Simulation summary

orthorhombic MgFeIr in Cmcm was studied in r²SCAN, where its shear modulus equals 69 GPa and its Young's modulus equals 179 GPa.
Within r2SCAN+rVV10, the hexagonal CaIn2 (10-13) surface in P63/mmc is found to have a surface energy of 0.98 J/m2.
orthorhombic ThFeAl4 in Pmma was studied in r²SCAN, where its shear modulus equals 74 GPa and its Young's modulus equals 177 GPa.
Within r²SCAN, monoclinic Zn12ZrTi23O60 in Cm is found to have a formation energy of -2.80 eV/atom.